| compound | symmetry | case | functional | remark | result |
|---|---|---|---|---|---|
| Au5AgSi | P4/mmm | neutral V_Si defect, 28-atom cell, from the pure elements | r²SCAN | doubtful | energy of formation 0.45 eV |
| ordered Ga0.5Al0.5Se0.5S0.5 | P3m1 | neutral S_Se defect, 36-atom cell, from the pure elements | LDA | doubtful: it includes the strain energy of another functional's geometry | energy of formation -0.41 eV |
| ScTi5Co6 | C2/m | Hf substituting for Ti (site 2 of 3), 1 in 10 | MACE-MPA-0 (machine-learned potential) | - | ΔE_sub 0.10 eV |
| Ca2Sc2AlSe6 | C2/m | - | PBEsol | - | bulk modulus K 51 GPa |
| AlMoCN | P3m1 | neutral V_C defect, 36-atom cell | PBEsol | - | density of electronic states g(E) within roughly 0.4 eV on either side of the Fermi level 0.405 states/eV per atom |
| In2AlGaSe3Te | Pm | - | rev-vdW-DF2 | - | theoretical band gap 0.49 eV |
| MgLa2Ge2 | P4/mbm | neutral Ge-on-Mg antisite, 30-atom cell | HSE06 | - | density of electronic states g(E) within roughly 0.4 eV on either side of the Fermi level 0.287 states/eV per atom |
| Cs2NaWF6 | Fm-3m | neutral Na_i defect, 30-atom cell, from the pure elements | r²SCAN-L | doubtful: it includes the strain energy of another functional's geometry | energy of formation 1.39 eV |
| In6Al2PtO8 | Fm-3m | - | HISS+SOC | - | isotropic Poisson ratio (VRH) 0.310; speed of sound (longitudinal, polycrystalline) 5.892 km s⁻¹; isotropic aggregate VS 3.092 km s⁻¹; ΘD (elastic) 425.4 K |
| Ni4GeSi3 | Pmn21 | (100) surface, 8.3 Å film | PBEsol | - | density of electronic states g(E) within roughly 0.2 eV on either side of the Fermi level 0.412 states/eV per atom |
| Hf2FeIr | P4/mmm | - | r²SCAN | - | unit-cell parameter a 4.549 Å; lattice parameter c 3.230 Å |
| Al2BAs3 | Imm2 | (010) surface, 17.1 Å film | r²SCAN | - | ionization energy 4.83 eV |
| Fe5Sn | P-3m1 | (10-10) surface, 10.6 Å film | LDA | doubtful: it includes the strain energy of another functional's geometry | surface energy per unit area 2.89 J/m2 |
| La3Ga3Al8 | Immm | Pb_Ga defect (12-fold site), 1 in 9 | HSE06 | - | density of electronic states g(E) within roughly 0.4 eV on either side of the Fermi level 0.295 states/eV per atom |
| ordered In0.25Ga0.75As0.125Sb0.875 | Cm | neutral V_Ga defect (site 4 of 6), 48-atom cell, from the pure elements | PET-OMat-S (machine-learned potential) | - | energy of formation 1.47 eV |
| Zn2Sn2AsSb3 | C2 | Te substituting for Sb (site 1 of 2), 1 in 12 | HSE06 | doubtful | ΔE_sub 0.26 eV |
| Pd4AuZn5 | P4/mmm | neutral Zn vacancy (site 1 of 3), 40-atom cell | r²SCAN | - | mean outward NN displacement Δr around the defect -0.039 Å; displacement d_max of the most displaced host atom 0.111 Å |
| CuCr4AlSe8 | F-43m | - | PBEsol | - | largest single-site spin moment (m_max) 2.925 μ_B |
| CoNi3Si4 | R3 | neutral Ni-on-Si antisite (next to 2 Co, 5 Ni and 6 Si), 32-atom cell | PBEsol | - | density of electronic states g(E) within roughly 0.4 eV on either side of the Fermi level 0.358 states/eV per atom |
| Ti2C | I41/amd | Ga substituting for Ti, 1 in 16 | MS1 | - | density of electronic states g(E) within roughly 0.4 eV on either side of the Fermi level 0.543 states/eV per atom |
| ordered Mg0.5Cd0.25Zn0.25O | P3m1 | N_O defect (next to 1 Cd and 3 Zn), 1 in 16 | SevenNet-l3i5 (machine-learned potential) | - | ΔE_sub 4.05 eV |
| Sc4Ru3Si | - | (110) film, about 9 Å thick (on the ordered crystal's own axes), with Ni for the outermost Ru | HSE06 | - | theoretical band gap 0.00 eV |
| SrCaRuCuZn6 | Cm | - | MS-B86bl | - | density of electronic states g(E) within roughly 0.4 eV on either side of the Fermi level 0.434 states/eV per atom |
| wolframite indium orthoniobate | - | Re_Nb defect, 1 in 4 | mTASK | - | theoretical width of the largest electronic gap close to EF 2.334 eV; theoretical HOMO-LUMO energy gap ΔEHL 0.706 eV |
| Fe3Pd5 | P4/mmm | - | EAM (force field) | without LO-TO splitting | maximum zone-center phonon frequency (no LO-TO splitting) 242 cm^-1 |
| RhPtPd4 | - | (001) film, about 13 Å thick (on the ordered crystal's own axes), with Ni for the outermost Pd | PBEsol | - | mean NN distance 2.587 Å; separation of the outermost nuclei along the surface normal 11.78 Å; nearest-neighbour distance from a substitution site to the rest of the slab 2.439 Å |
| ordered AlAs0.75Sb0.25 | I212121 | S_Sb defect, 1 in 4 | r²SCAN | doubtful | total magnetic moment per cell 0.473 μ_B; largest single-site spin moment (m_max) 0.032 μ_B |
| Ba3CrN3 | P63/m | B substituting for N, 1 in 12 | WC | doubtful: it includes the strain energy of another functional's geometry | ΔE_sub 4.13 eV |
| huntite-type DyAl3B4O12 | - | neutral V_O defect (site 1 of 3), 40-atom cell, from the pure elements | r²SCAN | - | energy of formation 7.09 eV |
| ordered BeSiP1.5As0.5 | C2 | Ge_Si defect, 1 in 16 | HSE06 | - | unit-cell parameter a 11.51 Å; length of lattice vector b 5.165 Å; lattice parameter c 5.165 Å; mean dopant–neighbour distance over the 4 closest atoms 2.341 Å; relative change in volume per atom 0.356 % |
| TiWCu | P4/nmm | - | PET-OMat-S (machine-learned potential) | - | softest optical mode frequency at q = 0 (negative if unstable) 106.1 cm^-1 |
| Ti6In2N | P-3m1 | - | PET-OMat-S (machine-learned potential) | doubtful: the cell is unstable against strain in DFT | elastic stiffness constant C44 56.91 GPa; isotropic Poisson ratio (VRH) 0.285; speed of sound (longitudinal, polycrystalline) 5.675 km s⁻¹; isotropic aggregate VS 3.110 km s⁻¹; ΘD (elastic) 406.5 K |